Formula, Space group, System, measured, Theory, Remark, Result
orthorhombic MnSn₂, Fddd, -, "MnSn2 (tetragonal, I4/mcm): ordered moment = 2.33 μB (for Mn, 4.2 K)", GGA-PBEsol, not the ground state, N(E) within ~0.4 eV of E_F 0.667 states/eV per atom; degree of spin polarisation around E_F -5.33 %; maximum site-projected spin moment 2.492 μB
monoclinic ZrNbRu₂Si₂, Pm, uniaxially strained by +2% along [100], -, GGA-PBEsol, -, N(E) within ~0.4 eV of E_F 0.674 states/eV per atom
orthorhombic HfCr₂Ta₃N₆, Pmm2, lattice fixed to that of HfTi₂Ta₃N₆, -, r²SCAN, -, N(E) within ~0.4 eV of E_F 0.360 states/eV per atom; degree of spin polarisation around E_F 11.34 %; maximum site-projected spin moment 2.723 μB
monoclinic Cu₆SeS₅, Cm, -, -, GGA-PBEsol, -, N(E) within ~0.4 eV of E_F 0.348 states/eV per atom
Lu2CuGa8, P4/mmm, -, -, GGA-PBE, -, N(E) within ~0.4 eV of E_F 0.372 states/eV per atom; G_VRH 33.78 GPa; E_VRH 87.30 GPa; second-order elastic constant C11 116.8 GPa; second-order elastic constant C12 39.46 GPa; second-order elastic constant C13 49.45 GPa
LiMg14Ti, Amm2, -, -, GGA-PBE, -, N(E) within ~0.4 eV of E_F 0.564 states/eV per atom; degree of spin polarisation around E_F 4.25 %; maximum site-projected spin moment 0.694 μB
orthorhombic ordered W₀.₇₅Mo₀.₂₅Ge₀.₂₅Si₁.₇₅, Amm2, under biaxial strain of -3% in the (010) plane, -, GGA-PBE, -, N(E) within ~0.4 eV of E_F 0.135 states/eV per atom; energy difference ΔE with respect to the unstrained lattice 40.95 meV/atom; half-trace of the in-plane stress tensor (compression negative) -16.55 GPa
orthorhombic Hf₂SnNbO₈, Amm2, -, -, revTPSS, doubtful, N(E) within ~0.4 eV of E_F 0.224 states/eV per atom